First-principles data

aqueous reaction Si(NHSiH$_{3}$)$_{2}$(OH)-NHSiH$_{3}$ + OH⁻ (Si–N scission, SiN_x cluster model), with 3 extra explicit water molecules and 1 M etchant, via an associative route | ωB97M-V/C-PCM//B3LYP-D4 (remark: this method missed its lab check) | Gibbs energy of the reactant complex relative to the separated reactants (25 °C): -11.5 kJ/mol | Gibbs energy of the first transition state relative to the separated reactants (Si-O forms, 25 °C): 43.2 kJ/mol | Gibbs energy of the first intermediate relative to the separated reactants (adduct, 25 °C): 17.8 kJ/mol | Gibbs energy of the second transition state relative to the separated reactants (H transfer, 25 °C): 48.0 kJ/mol | Gibbs energy of the second intermediate relative to the separated reactants (adduct, 25 °C): 47.8 kJ/mol | Gibbs energy of the product complex relative to the separated reactants (25 °C): -35.4 kJ/mol